Calculated properties

amorphous SiO2 with 4.1 OH per nm², surface O atom (bonded to Si, and to C of the adsorbate; 2.1 Å below the adsorbate-free surface's top heavy atom) beside reacted butanal (inserted into a surface Si-O bond), coverage 0.69 per nm² by r2SCAN+rVV10 (remark: one small patch, and a learned potential made the glass; the surface is metastable, as it has a lower form; other products may be lower) -> interatomic distance between bonded O and Si atoms 1.63 Å, length of the O-C bond to the adsorbed species 1.41 Å